{"compound": "non-crystalline Ga-Zn oxide of metal composition Ga:Zn = 1:1", "system": "Zn atom (bonded to 5 O at 1.97 to 2.24 Å), defect-free, quenched sample 2", "method": "HSE06 on r²SCAN geometries", "remark": "such values missed their lab check; a learned potential made the glass", "zinc-67 quadrupolar coupling C_Q [MHz]": 23.4}
{"compound": "amorphous InGaZnO4 of low density (5.53 g/cm³)", "system": "In atom (bonded to 6 O at 2.08 to 2.36 Å), defect-free, quenched sample 8", "method": "r²SCAN with semicore states", "remark": "such values missed their lab check, which had only other elements; a learned potential made the glass", "¹¹⁵In NQCC (C_Q) [MHz]": -165}